compound, system, method, remark, surface density of contacts between the film's O and the electrode's Mo [per nm²], d_min(O_film–Mo_electrode) [Å], ⟨d⟩ of O(film)–Mo(electrode) contacts [Å], surface density of contacts between the film's Hf and the electrode's Mo [per nm²], d_min(Hf_film–Mo_electrode) [Å], ⟨d⟩ of Hf(film)–Mo(electrode) contacts [Å]
short-circuited Mo(110)/HfO2(001)/Mo(110) capacitor with a polar Pca2_1 film, "8 cation planes thick, bcc Mo strained to fit the film, abrupt single-domain model, polarization counted from cubic fluorite, with 1 O added for each outermost cation at its top interface, polarized away from the top interface, at the interface that the polarization points away from", r2SCAN+rVV10, not checked against measurements, 36.9, 1.96, 2.13, 17.8, 3.10, 3.51